Relaxed structures from a DFT study of Si on Zr's site at the prismatic ⟨a⟩ edge dislocation in Zr (P63/mmc)

They can include metastable forms and reference structures, such as a clean host or a free molecule. Learned potentials proposed many of the starting structures, and made any amorphous part.

The defect in the dipole's cell (SiZr647), relaxed in PBEsol with the first 420 atoms held:
648
Lattice="42.8226 0 0 1.4974 33.2304 0 0 0 10.2462" pbc="T T T"
Zr 22.397 1.718 0.001
Zr 19.105 1.843 0.001
Zr 42.098 1.768 0.001
Zr 2.595 1.905 0.001
Zr 5.899 1.98 0.001
Zr 9.207 1.999 0
Zr 12.515 1.992 0
Zr 15.815 1.95 0.001
Zr 27.325 4.314 0.002
Zr 24.057 4.397 0.002
Zr 40.414 4.427 0.001
Zr 20.778 4.509 0.001
Zr 0.894 4.551 0.001
Zr 17.471 4.646 0.001
Zr 4.231 4.682 0.001
Zr 7.544 4.727 0
Zr 10.853 4.735 0
Zr 14.162 4.714 0.001
Zr 28.981 7.032 0.002
Zr 32.212 7.011 0.002
Zr 35.45 7.041 0.002
Zr 25.745 7.098 0.002
Zr 38.702 7.116 0.001
Zr 22.488 7.199 0.002
Zr 41.988 7.227 0.001
Zr 19.185 7.325 0.002
Zr 2.51 7.369 0
Zr 5.886 7.537 -0.001
Zr 15.815 7.493 0.002
Zr 9.193 7.571 0
Zr 12.492 7.559 0
Zr 27.467 9.833 0.002
Zr 30.615 9.784 0.002
Zr 33.768 9.786 0.002
Zr 36.917 9.84 0.002
Zr 24.33 9.92 0.002
Zr 40.05 9.937 0.001
Zr 21.213 10.041 0.002
Zr 43.151 10.082 0
Zr 18.153 10.219 0.001
Zr 3.355 10.304 0
Zr 6.324 10.525 0
Zr 15.158 10.459 0
Zr 9.267 10.57 -0.001
Zr 12.204 10.558 0.001
Zr 29.077 12.608 0.002
Zr 32.178 12.577 0.002
Zr 35.278 12.61 0.002
Zr 25.98 12.685 0.002
Zr 38.373 12.695 0.002
Zr 22.896 12.801 0.002
Zr 41.447 12.831 0.001
Zr 1.659 13.036 0
Zr 19.847 12.976 0.001
Zr 4.687 13.236 0
Zr 16.818 13.181 0.001
Zr 7.727 13.33 0
Zr 10.751 13.344 0
Zr 13.777 13.309 0.001
Zr 24.507 15.57 0.001
Zr 21.46 15.733 0.001
Zr 42.86 15.772 0.001
Zr 18.414 15.911 0.001
Zr 3.085 15.954 0
Zr 15.351 16.044 0
Zr 6.154 16.076 0
Zr 9.221 16.135 0
Zr 12.281 16.124 0
Zr 23.054 18.491 0.001
Zr 19.999 18.65 0.001
Zr 4.565 18.797 0
Zr 16.923 18.771 0
Zr 7.654 18.88 0
Zr 10.747 18.906 0
Zr 13.839 18.861 0
Zr 21.606 21.376 0
Zr 18.519 21.497 0
Zr 6.061 21.604 0
Zr 12.302 21.647 0
Zr 15.416 21.59 0
Zr 9.18 21.653 0
Zr 20.145 24.205 0
Zr 17.028 24.303 0
Zr 7.579 24.374 0
Zr 10.735 24.395 0
Zr 13.888 24.37 0
Zr 22.065 26.892 0
Zr 18.805 26.991 0
Zr 5.873 27.066 0.001
Zr 9.109 27.109 0
Zr 12.341 27.111 0
Zr 15.57 27.069 0
Zr 20.538 29.638 0
Zr 4.163 29.723 0.001
Zr 17.263 29.738 0
Zr 7.441 29.791 0
Zr 10.717 29.817 0
Zr 13.992 29.8 0
Zr 22.217 32.285 0.001
Zr 18.929 32.405 0.001
Zr 5.774 32.464 0.001
Zr 9.064 32.509 0
Zr 12.359 32.514 0
Zr 15.648 32.483 0.001
Zr 20.722 0.927 2.562
Zr 0.959 1.019 2.562
Zr 17.437 1.04 2.562
Zr 4.252 1.104 2.562
Zr 7.548 1.144 2.562
Zr 10.858 1.146 2.562
Zr 14.158 1.115 2.562
Zr 25.674 3.481 2.563
Zr 22.4 3.577 2.563
Zr 42.074 3.641 2.563
Zr 19.111 3.702 2.562
Zr 2.565 3.772 2.562
Zr 5.868 3.815 2.562
Zr 9.192 3.811 2.562
Zr 12.52 3.81 2.562
Zr 15.829 3.793 2.562
Zr 30.59 6.118 2.563
Zr 33.822 6.127 2.563
Zr 24.126 6.227 2.563
Zr 27.36 6.154 2.563
Zr 37.06 6.177 2.563
Zr 20.871 6.325 2.563
Zr 40.314 6.259 2.563
Zr 0.78 6.364 2.562
Zr 4.149 6.444 2.561
Zr 7.514 6.436 2.561
Zr 10.855 6.436 2.562
Zr 14.204 6.439 2.563
Zr 17.565 6.43 2.563
Zr 32.183 8.837 2.564
Zr 25.886 8.916 2.563
Zr 29.029 8.854 2.564
Zr 35.339 8.866 2.564
Zr 38.481 8.937 2.563
Zr 22.765 9.011 2.563
Zr 41.598 9.038 2.562
Zr 19.672 9.122 2.563
Zr 1.852 9.156 2.561
Zr 7.788 9.242 2.561
Zr 10.742 9.245 2.56
Zr 13.693 9.245 2.559
Zr 4.849 9.253 2.56
Zr 16.643 9.253 2.563
Zr 27.494 11.63 2.563
Zr 30.61 11.58 2.564
Zr 33.733 11.583 2.563
Zr 36.851 11.641 2.563
Zr 24.39 11.719 2.563
Zr 39.957 11.738 2.563
Zr 21.299 11.835 2.563
Zr 43.042 11.869 2.562
Zr 3.256 12.031 2.561
Zr 18.245 11.991 2.562
Zr 6.252 12.135 2.561
Zr 9.245 12.12 2.561
Zr 12.247 12.128 2.562
Zr 15.234 12.129 2.562
Zr 25.983 14.445 2.563
Zr 29.068 14.361 2.563
Zr 22.905 14.56 2.562
Zr 41.419 14.58 2.563
Zr 19.847 14.716 2.562
Zr 1.649 14.751 2.562
Zr 4.686 14.91 2.562
Zr 16.806 14.877 2.562
Zr 7.721 14.977 2.562
Zr 10.741 14.984 2.562
Zr 13.764 14.97 2.562
Zr 24.488 17.296 2.563
Zr 21.44 17.472 2.562
Zr 18.396 17.64 2.562
Zr 3.083 17.668 2.562
Zr 6.146 17.778 2.561
Zr 9.209 17.829 2.561
Zr 12.265 17.821 2.561
Zr 15.333 17.754 2.562
Zr 23.052 20.226 2.562
Zr 20.008 20.408 2.561
Zr 16.929 20.532 2.562
Zr 4.534 20.555 2.562
Zr 7.631 20.631 2.562
Zr 13.832 20.615 2.561
Zr 10.731 20.654 2.562
Zr 21.695 23.168 2.561
Zr 18.584 23.295 2.561
Zr 6 23.404 2.562
Zr 12.303 23.443 2.561
Zr 15.45 23.387 2.561
Zr 9.15 23.45 2.561
Zr 20.449 26.014 2.561
Zr 17.187 26.119 2.561
Zr 7.483 26.199 2.562
Zr 10.718 26.221 2.562
Zr 13.95 26.192 2.561
Zr 22.161 28.705 2.562
Zr 18.88 28.819 2.561
Zr 5.808 28.908 2.562
Zr 15.611 28.906 2.561
Zr 9.079 28.956 2.562
Zr 12.346 28.957 2.561
Zr 20.542 31.496 2.562
Zr 4.143 31.59 2.562
Zr 17.265 31.596 2.562
Zr 7.425 31.656 2.562
Zr 10.708 31.683 2.562
Zr 13.991 31.662 2.562
Zr 22.397 1.718 5.124
Zr 19.105 1.843 5.124
Zr 42.098 1.768 5.124
Zr 2.595 1.905 5.124
Zr 5.899 1.98 5.124
Zr 9.207 1.999 5.123
Zr 12.515 1.992 5.123
Zr 15.815 1.95 5.124
Zr 27.325 4.314 5.125
Zr 24.057 4.397 5.125
Zr 40.414 4.427 5.124
Zr 20.778 4.509 5.124
Zr 0.894 4.551 5.124
Zr 17.471 4.646 5.124
Zr 4.231 4.682 5.124
Zr 7.544 4.728 5.123
Zr 10.853 4.735 5.123
Zr 14.162 4.714 5.124
Zr 28.981 7.032 5.125
Zr 32.212 7.011 5.125
Zr 35.45 7.041 5.125
Zr 25.745 7.098 5.125
Zr 38.702 7.116 5.125
Zr 22.489 7.199 5.125
Zr 41.988 7.227 5.124
Zr 19.185 7.325 5.125
Zr 2.51 7.369 5.123
Zr 5.886 7.537 5.122
Zr 15.815 7.493 5.125
Zr 9.193 7.571 5.123
Zr 12.492 7.559 5.123
Zr 27.467 9.833 5.125
Zr 30.615 9.784 5.125
Zr 33.768 9.786 5.125
Zr 36.917 9.84 5.125
Zr 24.33 9.92 5.125
Zr 40.05 9.937 5.124
Zr 21.213 10.041 5.125
Zr 43.151 10.082 5.123
Zr 18.153 10.219 5.124
Zr 3.355 10.304 5.123
Zr 6.324 10.525 5.123
Zr 15.158 10.459 5.123
Zr 9.267 10.57 5.123
Zr 12.204 10.558 5.124
Zr 29.077 12.608 5.125
Zr 32.178 12.577 5.125
Zr 35.278 12.609 5.125
Zr 25.98 12.685 5.125
Zr 38.373 12.694 5.125
Zr 22.896 12.801 5.125
Zr 41.447 12.831 5.124
Zr 1.659 13.036 5.123
Zr 19.847 12.975 5.125
Zr 4.687 13.236 5.123
Zr 16.818 13.181 5.124
Zr 7.727 13.33 5.123
Zr 10.75 13.344 5.123
Zr 13.776 13.309 5.124
Zr 24.507 15.57 5.124
Zr 21.46 15.733 5.124
Zr 42.86 15.772 5.124
Zr 18.414 15.911 5.124
Zr 3.085 15.954 5.123
Zr 15.351 16.044 5.124
Zr 6.154 16.076 5.123
Zr 9.221 16.135 5.123
Zr 12.281 16.124 5.123
Zr 23.054 18.491 5.124
Zr 19.999 18.65 5.124
Zr 4.565 18.797 5.123
Zr 16.923 18.771 5.124
Zr 7.654 18.88 5.123
Zr 10.747 18.906 5.123
Zr 13.839 18.861 5.123
Zr 21.606 21.376 5.123
Zr 18.519 21.497 5.123
Zr 6.061 21.604 5.123
Zr 12.302 21.647 5.123
Zr 15.416 21.59 5.123
Zr 9.18 21.653 5.123
Zr 20.145 24.205 5.123
Zr 17.028 24.303 5.123
Zr 7.579 24.374 5.123
Zr 10.735 24.395 5.123
Zr 13.888 24.37 5.123
Zr 22.065 26.892 5.123
Zr 18.805 26.991 5.123
Zr 5.873 27.066 5.124
Zr 9.109 27.109 5.123
Zr 12.341 27.111 5.123
Zr 15.57 27.069 5.123
Zr 20.538 29.638 5.123
Zr 4.163 29.723 5.124
Zr 17.263 29.738 5.123
Zr 7.441 29.791 5.123
Zr 10.717 29.817 5.123
Zr 13.992 29.8 5.123
Zr 22.217 32.285 5.124
Zr 18.929 32.405 5.124
Zr 5.774 32.464 5.124
Zr 9.064 32.509 5.124
Zr 12.359 32.514 5.123
Zr 15.648 32.483 5.124
Zr 20.722 0.927 7.685
Zr 0.959 1.019 7.685
Zr 17.437 1.04 7.685
Zr 4.252 1.104 7.685
Zr 7.547 1.144 7.685
Zr 10.857 1.146 7.685
Zr 14.158 1.115 7.685
Zr 25.674 3.481 7.686
Zr 22.4 3.577 7.686
Zr 42.074 3.641 7.686
Zr 19.111 3.702 7.685
Zr 2.565 3.772 7.686
Zr 5.868 3.815 7.685
Zr 9.192 3.811 7.685
Zr 12.52 3.81 7.685
Zr 15.829 3.793 7.685
Zr 30.59 6.118 7.686
Zr 33.822 6.127 7.686
Zr 24.126 6.227 7.686
Zr 27.36 6.154 7.686
Zr 37.06 6.177 7.686
Zr 20.871 6.325 7.686
Zr 40.314 6.259 7.686
Zr 0.78 6.364 7.685
Zr 4.149 6.444 7.684
Zr 7.513 6.436 7.684
Zr 10.855 6.436 7.685
Zr 14.203 6.439 7.686
Zr 17.565 6.43 7.686
Zr 32.183 8.837 7.687
Zr 25.886 8.916 7.686
Zr 29.029 8.854 7.687
Zr 35.339 8.866 7.687
Zr 38.481 8.937 7.686
Zr 22.765 9.011 7.686
Zr 41.598 9.038 7.685
Zr 19.672 9.122 7.686
Zr 1.852 9.156 7.684
Zr 7.788 9.242 7.684
Zr 10.742 9.245 7.683
Zr 13.693 9.245 7.682
Zr 4.849 9.253 7.683
Zr 16.643 9.253 7.686
Zr 27.495 11.63 7.686
Zr 30.61 11.58 7.687
Zr 33.733 11.583 7.687
Zr 36.851 11.641 7.686
Zr 24.39 11.719 7.686
Zr 39.957 11.738 7.686
Zr 21.299 11.835 7.686
Zr 43.042 11.869 7.685
Zr 3.256 12.031 7.684
Zr 18.245 11.991 7.685
Zr 6.252 12.135 7.684
Zr 9.245 12.12 7.684
Zr 12.247 12.129 7.685
Zr 15.234 12.129 7.685
Zr 25.983 14.445 7.686
Zr 29.068 14.36 7.687
Zr 22.905 14.56 7.686
Zr 41.419 14.58 7.686
Zr 19.847 14.716 7.685
Zr 1.649 14.751 7.685
Zr 4.686 14.91 7.685
Zr 16.806 14.877 7.685
Zr 7.721 14.977 7.685
Zr 10.741 14.984 7.685
Zr 13.764 14.969 7.685
Zr 24.488 17.296 7.686
Zr 21.44 17.472 7.685
Zr 18.396 17.64 7.685
Zr 3.083 17.668 7.685
Zr 6.146 17.778 7.684
Zr 9.209 17.829 7.684
Zr 12.265 17.821 7.684
Zr 15.333 17.754 7.685
Zr 23.052 20.226 7.685
Zr 20.008 20.408 7.684
Zr 16.929 20.532 7.684
Zr 4.534 20.555 7.685
Zr 7.631 20.631 7.685
Zr 13.832 20.615 7.684
Zr 10.731 20.654 7.685
Zr 21.695 23.168 7.684
Zr 18.584 23.295 7.684
Zr 6 23.404 7.685
Zr 12.303 23.443 7.684
Zr 15.45 23.387 7.684
Zr 9.15 23.45 7.684
Zr 20.449 26.014 7.684
Zr 17.187 26.119 7.684
Zr 7.483 26.199 7.685
Zr 10.719 26.221 7.684
Zr 13.95 26.192 7.684
Zr 22.161 28.705 7.685
Zr 18.88 28.819 7.685
Zr 5.808 28.908 7.685
Zr 15.611 28.906 7.684
Zr 9.079 28.956 7.684
Zr 12.346 28.957 7.685
Zr 20.542 31.496 7.685
Zr 4.143 31.59 7.685
Zr 17.265 31.596 7.685
Zr 7.425 31.656 7.685
Zr 10.708 31.683 7.685
Zr 13.991 31.662 7.685
Zr 28.973 1.534 0.002
Zr 32.237 1.531 0.002
Zr 35.512 1.573 0.001
Zr 38.804 1.666 0
Zr 30.589 4.267 0.004
Zr 33.85 4.276 0.001
Zr 37.123 4.332 0
Zr 33.696 15.404 0
Zr 27.571 15.454 0.002
Zr 36.752 15.482 0.002
Zr 39.812 15.605 0.002
Zr 29.131 18.237 0.008
Zr 32.174 18.254 0.007
Zr 35.154 18.272 0.009
Zr 38.184 18.371 0.01
Zr 41.244 18.509 0
Zr 1.483 18.666 -0.001
Zr 36.563 21.146 0.015
Zr 24.657 21.22 0.004
Zr 42.674 21.385 0
Zr 2.946 21.505 0.003
Zr 37.908 23.94 0.024
Zr 26.197 24.011 0.003
Zr 23.211 24.094 0.002
Zr 34.855 24.106 0.024
Zr 40.972 24.086 0.015
Zr 1.271 24.202 0
Zr 4.416 24.302 0.001
Zr 25.397 26.828 0.012
Zr 28.855 26.76 0.003
Zr 35.902 26.778 0.014
Zr 2.675 26.977 0.004
Zr 37.152 29.439 0.037
Zr 23.831 29.522 0.005
Zr 32.144 32.019 0.015
Zr 25.521 32.161 0.001
Zr 38.721 32.155 0.002
Zr 42.011 32.251 0.005
Zr 2.492 32.378 0
Zr 29.094 23.942 0.086
Zr 33.592 21.326 0.264
Zr 32.784 26.576 0.647
Zr 27.291 0.723 2.563
Zr 30.582 0.699 2.563
Zr 33.871 0.715 2.563
Zr 24.007 0.821 2.562
Zr 37.171 0.795 2.563
Zr 40.467 0.897 2.562
Zr 28.937 3.416 2.563
Zr 32.213 3.406 2.563
Zr 35.487 3.447 2.563
Zr 38.774 3.532 2.563
Zr 32.159 14.325 2.563
Zr 35.252 14.366 2.563
Zr 38.338 14.468 2.564
Zr 27.545 17.15 2.564
Zr 30.619 17.092 2.564
Zr 33.673 17.109 2.563
Zr 36.731 17.205 2.563
Zr 39.786 17.355 2.563
Zr 42.841 17.508 2.562
Zr 29.07 19.88 2.563
Zr 32.071 19.884 2.563
Zr 26.07 20.007 2.562
Zr 35.128 19.97 2.564
Zr 38.135 20.125 2.563
Zr 41.176 20.265 2.563
Zr 1.431 20.423 2.563
Zr 30.544 22.508 2.564
Zr 27.642 22.716 2.563
Zr 36.129 22.94 2.564
Zr 24.716 22.988 2.562
Zr 39.383 22.958 2.564
Zr 42.522 23.168 2.563
Zr 2.841 23.301 2.562
Zr 33.114 23.53 2.563
Zr 30.4 25.663 2.563
Si 34.763 25.691 2.563
Zr 37.551 25.713 2.563
Zr 27.137 25.759 2.563
Zr 23.772 25.894 2.561
Zr 40.661 25.902 2.564
Zr 43.872 26.018 2.563
Zr 4.272 26.124 2.562
Zr 28.768 28.544 2.563
Zr 35.295 28.454 2.563
Zr 38.788 28.549 2.563
Zr 25.462 28.616 2.562
Zr 32.028 28.674 2.562
Zr 42.103 28.716 2.563
Zr 2.545 28.821 2.563
Zr 30.39 31.233 2.562
Zr 33.785 31.227 2.562
Zr 27.122 31.291 2.563
Zr 37.062 31.289 2.563
Zr 23.822 31.388 2.562
Zr 40.362 31.36 2.563
Zr 43.683 31.492 2.562
Zr 32.785 26.578 4.479
Zr 33.591 21.326 4.86
Zr 29.093 23.943 5.04
Zr 28.973 1.534 5.125
Zr 32.237 1.531 5.125
Zr 25.698 1.596 5.128
Zr 35.512 1.573 5.126
Zr 38.804 1.666 5.125
Zr 30.589 4.267 5.122
Zr 33.85 4.276 5.126
Zr 37.123 4.332 5.126
Zr 30.643 15.408 5.128
Zr 33.696 15.403 5.126
Zr 27.572 15.454 5.125
Zr 36.752 15.481 5.125
Zr 39.811 15.605 5.124
Zr 29.131 18.236 5.119
Zr 26.101 18.334 5.13
Zr 32.175 18.254 5.119
Zr 35.154 18.271 5.117
Zr 38.184 18.371 5.116
Zr 41.244 18.509 5.126
Zr 1.483 18.666 5.126
Zr 30.667 21.044 5.147
Zr 27.671 21.11 5.15
Zr 36.563 21.147 5.112
Zr 24.657 21.219 5.12
Zr 42.673 21.385 5.127
Zr 2.946 21.505 5.123
Zr 37.908 23.942 5.104
Zr 26.196 24.009 5.124
Zr 23.211 24.094 5.122
Zr 34.854 24.106 5.103
Zr 40.972 24.085 5.113
Zr 1.271 24.202 5.126
Zr 4.416 24.302 5.124
Zr 25.397 26.828 5.111
Zr 28.861 26.762 5.122
Zr 35.901 26.778 5.111
Zr 42.294 26.879 5.129
Zr 2.675 26.977 5.122
Zr 30.525 29.304 5.142
Zr 27.165 29.404 5.129
Zr 37.153 29.439 5.089
Zr 23.831 29.521 5.12
Zr 40.454 29.514 5.128
Zr 43.738 29.628 5.131
Zr 28.849 32.046 5.146
Zr 32.145 32.02 5.111
Zr 35.422 32.057 5.136
Zr 25.521 32.161 5.124
Zr 38.721 32.155 5.124
Zr 42.011 32.251 5.121
Zr 2.492 32.378 5.124
Zr 39.614 21.224 5.151
Zr 39.086 26.772 5.167
Zr 33.821 29.298 5.17
Zr 31.918 24.056 5.494
Zr 27.317 0.713 7.686
Zr 30.588 0.652 7.686
Zr 33.858 0.7 7.686
Zr 24.01 0.813 7.685
Zr 37.165 0.793 7.686
Zr 40.47 0.896 7.686
Zr 28.949 3.405 7.686
Zr 32.203 3.395 7.686
Zr 35.479 3.441 7.686
Zr 38.775 3.532 7.686
Zr 32.154 14.325 7.687
Zr 35.257 14.362 7.686
Zr 38.341 14.47 7.686
Zr 30.617 17.111 7.686
Zr 33.667 17.121 7.686
Zr 27.551 17.152 7.687
Zr 36.728 17.206 7.686
Zr 39.779 17.352 7.686
Zr 42.839 17.503 7.686
Zr 32.156 19.84 7.687
Zr 29.107 19.881 7.686
Zr 35.067 19.946 7.686
Zr 26.063 20.019 7.685
Zr 38.103 20.085 7.686
Zr 41.184 20.268 7.686
Zr 1.433 20.429 7.686
Zr 30.466 22.598 7.686
Zr 33.501 22.588 7.685
Zr 27.629 22.827 7.687
Zr 36.399 22.844 7.687
Zr 24.704 22.967 7.685
Zr 39.422 23.037 7.687
Zr 42.513 23.184 7.686
Zr 2.84 23.299 7.686
Zr 30.25 25.651 7.688
Zr 33.933 25.728 7.688
Zr 37.247 25.714 7.687
Zr 27.071 25.814 7.684
Zr 23.772 25.89 7.684
Zr 40.626 25.888 7.686
Zr 43.872 26.026 7.686
Zr 4.269 26.124 7.686
Zr 32.023 28.259 7.684
Zr 28.791 28.517 7.686
Zr 35.507 28.497 7.686
Zr 25.429 28.611 7.685
Zr 38.729 28.585 7.687
Zr 42.072 28.706 7.686
Zr 2.546 28.818 7.686
Zr 30.507 31.148 7.686
Zr 33.731 31.146 7.686
Zr 27.12 31.282 7.686
Zr 37.071 31.263 7.686
Zr 23.821 31.385 7.685
Zr 40.375 31.372 7.686
Zr 43.679 31.494 7.686
Zr 31.919 24.053 9.877
Zr 25.698 1.596 10.243
Zr 30.644 15.408 10.245
Zr 26.1 18.334 10.243
Zr 30.667 21.043 10.225
Zr 27.67 21.109 10.223
Zr 39.614 21.225 10.222
Zr 39.087 26.771 10.206
Zr 42.294 26.879 10.244
Zr 30.524 29.302 10.229
Zr 33.82 29.298 10.202
Zr 27.164 29.405 10.243
Zr 40.454 29.514 10.244
Zr 43.738 29.628 10.241
Zr 28.848 32.046 10.226
Zr 35.422 32.057 10.236
